{"compound": "amorphous In-Ga-Zn-O (In:Ga:Zn = 2:2:1)", "system": "Zn atom (bonded to 5 O; 3.37 Å from the defect) at interstitial H (charge -1; as H on metal; nearest metals In at 1.9 Å, In at 2.0 Å, Ga at 2.8 Å, Ga at 3.0 Å and In at 3.3 Å)", "method": "LAK on r2SCAN geometries", "remark": "such values missed their lab check; a learned potential made the glass; usually not the lowest form at this charge", "⁶⁷Zn C_Q [MHz]": 18.9}
{"compound": "a-InZnO (In:Zn = 1:1)", "system": "Zn atom (bonded to 5 O; to 4 O without the defect; 2.11 Å from the defect) at an O vacancy holding one H (charge +1; as H on metal; the missing O was bonded to 1 In and 3 Zn; nearest metals Zn at 1.9 Å, Zn at 2.0 Å, Zn at 2.1 Å, Zn at 2.7 Å and In at 3.0 Å)", "method": "r2SCAN", "remark": "such values missed their lab check; a learned potential made the glass; includes a lasting rearrangement of the glass", "⁶⁷Zn C_Q [MHz]": 34.9, "asymmetry parameter of the nuclear quadrupole interaction": 0.58}
{"compound": "InGaZnO₄ in the amorphous phase", "system": "Zn atom (bonded to 5 O; to 4 O without the defect; 2.75 Å from the defect) at interstitial H (charge +1; as a hydroxyl; nearest metals In at 2.5 Å, Ga at 2.6 Å, Ga at 2.7 Å, Zn at 2.7 Å and In at 3.0 Å)", "method": "LAK on r2SCAN geometries", "remark": "such values missed their lab check; a learned potential made the glass", "⁶⁷Zn C_Q [MHz]": 21.6}
{"compound": "amorphous In-Ga-Zn oxide (In:Ga:Zn = 2:1:2)", "system": "Zn atom (bonded to 5 O at 1.87 to 2.28 Å), defect-free, quenched sample 1", "method": "r2SCAN with semicore states", "remark": "such values missed their lab check; a learned potential made the glass", "⁶⁷Zn C_Q [MHz]": -24.4}
{"compound": "amorphous In-Ga-Zn-O (In:Ga:Zn = 2:1:1)", "system": "Zn atom (bonded to 4 O; 3.62 Å from the defect) at an O vacancy (charge 0; the missing O was bonded to 1 In and 2 Ga; nearest metals In at 1.5 Å, Ga at 1.7 Å, Ga at 2.8 Å, Zn at 3.2 Å and Zn at 3.3 Å)", "method": "r2SCAN", "remark": "such values missed their lab check; a learned potential made the glass", "⁶⁷Zn C_Q [MHz]": -22.6, "asymmetry parameter of the nuclear quadrupole interaction": 0.74}
{"compound": "amorphous Ga-Zn oxide (Ga:Zn = 1:5)", "system": "Zn atom (bonded to 4 O; 3.66 Å from the defect) at interstitial H (charge -1; as H on metal; nearest metals Ga at 1.6 Å, Zn at 2.0 Å, Zn at 2.8 Å, Zn at 2.9 Å and Zn at 3.1 Å)", "method": "LAK on r2SCAN geometries", "remark": "such values missed their lab check; a learned potential made the glass; usually not the lowest form at this charge; includes a lasting rearrangement of the glass", "⁶⁷Zn C_Q [MHz]": -14.0}
{"compound": "amorphous In-Ga-Zn-O (In:Ga:Zn = 4:2:3)", "system": "Zn atom (bonded to 4 O at 1.88 to 2.15 Å), quenched structure 5, no defects", "method": "r2SCAN", "remark": "such values missed their lab check; a learned potential made the glass", "⁶⁷Zn C_Q [MHz]": -29.3, "asymmetry parameter of the nuclear quadrupole interaction": 0.43}
{"compound": "a-InZnO (In:Zn = 1:3)", "system": "Zn atom (bonded to 4 O; 2.97 Å from the defect) at an O vacancy holding two H (charge 0; as two H on metals; the missing O was bonded to 3 In and 1 Zn; nearest metals In at 2.1 Å, Zn at 2.1 Å, In at 2.2 Å, In at 2.6 Å and Zn at 2.9 Å)", "method": "LAK on r2SCAN geometries", "remark": "such values missed their lab check; a learned potential made the glass", "⁶⁷Zn C_Q [MHz]": 14.1}
{"compound": "amorphous In-Ga-Zn oxide (In:Ga:Zn = 3:1:2)", "system": "Zn atom (bonded to 4 O at 1.90 to 2.00 Å), defect-free, quenched sample 1", "method": "LAK on r2SCAN geometries", "remark": "such values missed their lab check; a learned potential made the glass", "⁶⁷Zn C_Q [MHz]": -20.4}
{"compound": "amorphous In-Ga-Zn oxide (In:Ga:Zn = 2:3:1)", "system": "Zn atom (bonded to 4 O; 3.95 Å from the defect) at an O vacancy holding one H (charge +1; as H on metal; the missing O was bonded to 2 In and 1 Ga; nearest metals Ga at 1.7 Å, In at 2.1 Å, In at 3.3 Å, In at 3.5 Å and Ga at 3.6 Å)", "method": "HSE06 on r2SCAN geometries", "remark": "such values missed their lab check; a learned potential made the glass", "⁶⁷Zn C_Q [MHz]": -21.7}
{"compound": "amorphous Ga-Zn oxide (Ga:Zn = 1:1)", "system": "Zn atom (bonded to 4 O; 3.47 Å from the defect) at an O vacancy holding one H (charge -1; as H on metal; the missing O was bonded to 2 Ga and 2 Zn; nearest metals Zn at 1.9 Å, Ga at 2.1 Å, Ga at 2.1 Å, Zn at 2.2 Å and Zn at 3.2 Å)", "method": "HSE06 on r2SCAN geometries", "remark": "such values missed their lab check; a learned potential made the glass; metals trap two of the electrons, and in HSE06 such forms are almost never as stable as charge +1", "⁶⁷Zn C_Q [MHz]": -12.8}
{"compound": "amorphous In-Ga-Zn-O (In:Ga:Zn = 1:3:6)", "system": "Zn atom (bonded to 5 O; 3.66 Å from the defect) at interstitial H (charge -1; as H on metal; nearest metals Zn at 1.6 Å, Zn at 1.7 Å, Ga at 2.3 Å, Zn at 2.8 Å and In at 3.1 Å)", "method": "HSE06 on r2SCAN geometries", "remark": "such values missed their lab check; a learned potential made the glass; usually not the lowest form at this charge", "⁶⁷Zn C_Q [MHz]": -7.6}
{"compound": "amorphous In-Ga-Zn oxide (In:Ga:Zn = 1:1:2)", "system": "Zn atom (bonded to 4 O at 1.95 to 2.03 Å), defect-free, quenched sample 5", "method": "r2SCAN with semicore states", "remark": "such values missed their lab check; a learned potential made the glass; the sign means little, as η is near 1", "⁶⁷Zn C_Q [MHz]": 8.4}
{"compound": "amorphous In-Ga-Zn oxide (In:Ga:Zn = 1:1:4)", "system": "Zn atom (bonded to 4 O; 2.93 Å from the defect) at interstitial H (charge +1; as a hydroxyl; nearest metals Ga at 2.5 Å, Zn at 2.5 Å, Zn at 2.5 Å, Zn at 2.6 Å and Zn at 2.9 Å)", "method": "HSE06 on r2SCAN geometries", "remark": "such values missed their lab check; a learned potential made the glass", "⁶⁷Zn C_Q [MHz]": -17.5}
{"compound": "amorphous In-Ga-Zn-O (In:Ga:Zn = 3:2:1)", "system": "Zn atom (bonded to 4 O; 3.43 Å from the defect) at an O vacancy holding two H (charge +2; as one H on metal and a hydroxyl; the missing O was bonded to 2 In, 1 Ga and 1 Zn; nearest metals Ga at 1.9 Å, Zn at 2.4 Å, In at 2.7 Å, In at 3.0 Å and In at 3.7 Å)", "method": "LAK on r2SCAN geometries", "remark": "such values missed their lab check; a learned potential made the glass", "⁶⁷Zn C_Q [MHz]": 34.2}
{"compound": "amorphous In-Ga-Zn oxide (In:Ga:Zn = 2:1:3)", "system": "Zn atom (bonded to 4 O at 2.01 to 2.02 Å), defect-free, quenched sample 1", "method": "r2SCAN with semicore states", "remark": "such values missed their lab check; a learned potential made the glass", "⁶⁷Zn C_Q [MHz]": -17.1}
{"compound": "amorphous In-Zn oxide (In:Zn = 1:5)", "system": "Zn atom (bonded to 4 O; 3.83 Å from the defect) at interstitial H (charge -1; as H on metal; nearest metals Zn at 1.6 Å, Zn at 1.7 Å, Zn at 2.7 Å, Zn at 2.7 Å and Zn at 2.8 Å)", "method": "HSE06 on r2SCAN geometries", "remark": "such values missed their lab check; a learned potential made the glass; usually not the lowest form at this charge", "⁶⁷Zn C_Q [MHz]": 19.7}